Calculated properties

Crystal; Symmetry; System; Theory; Remark; Result
monoclinic ZrO2; P21/c; C on O's site, charge +1, spin 1/2, on the O site with 3 Zr at a mean 2.09 Å, about C1 symmetry, nucleus: Zr with 6 O at 2.08 to 2.26 Å and 1 C at 2.29 Å, 2.29 Å from the atom with the most spin; PBEsol on HSE06 geometries; this charge is never the stable one; "⁹¹Zr quadrupole coupling constant CQ -52.3 MHz; local spin population from Voronoi analysis 0.021 electrons"
non-crystalline In2O3; -; "In atom (bonded to 6 O; 3.33 Å from the defect) at interstitial H (charge +1; as a hydroxyl; nearest metals In at 2.4 Å, In at 2.4 Å, In at 2.8 Å, In at 2.9 Å and In at 3.3 Å)"; r²SCAN; "not checked against measurements; a learned potential made the glass; without the cell's charged background, about 0.2 eV higher per unit of positive charge; with the core hole its sign may differ"; "initial-state In 1s core-level binding energy shift relative to the In average in the defect-free film 0.09 eV; initial-state In 1s core-level binding energy shift relative to the same atom in the defect-free structure 0.09 eV"
gas-phase dissociative ionization e⁻ + GeCl3(Me-amd) → GeCl2(Me-amd)⁺ + Cl + 2 e⁻; -; Me-amd: N,N'-dimethylacetamidinato; B2GP-PLYP-D3(BJ)//ωB97X-D3(BJ); not checked against measurements; thermochemical reaction threshold ΔE(0 K) 9.54 eV
bare Cu(111) versus methylated amorphous SiO2 (a model of SiOCH), with 2.8 Si-CH3 and 1.4 OH per nm²; -; "initial uptake of RuO4 after the inhibitor diethyl sulfide (100 Pa; a full layer wherever it stays), precursor at 10 Pa"; transition-state theory on optB88-vdW//r2SCAN+rVV10 (no better than guessing on published processes); "r2SCAN+rVV10 missed its lab check on sticking probabilities; first steps on ideal surfaces, not a film's selectivity; one patch of a glass that a learned potential made; the slab may have a lower form; this approach missed its lab check on selectivity; uptake on Cu(111) is rough; uptake on SiOCH may be too low"; "orders of magnitude by which uptake on Cu(111) is faster than on SiOCH at 150 °C 12.0; orders of magnitude by which uptake on Cu(111) is faster than on SiOCH at 250 °C 10.5; orders of magnitude by which uptake on Cu(111) is faster than on SiOCH at 350 °C 9.5"